DFT results

With r2SCAN+D3(BJ), we obtain for Cu<sub>2</sub>SeBr<sub>2</sub> in Pmmm, No. 47 (P = 2 GPa) a unit-cell edge length a of 3.638 Å, a lattice parameter b of 3.576 Å, a c-axis lattice parameter of 9.209 Å, a mass density of 5.071 g/cm³, an average nearest-neighbor distance of 2.331 Å and a minimum first-shell distance around Se of 2.348 Å.
Calculations on NbRu<sub>3</sub>O<sub>8</sub> in Cmmm, No. 65 with SCAN yield a density of states N(E) averaged over approximately E<sub>F</sub> ± 0.4 eV of 0.501 states/eV per atom.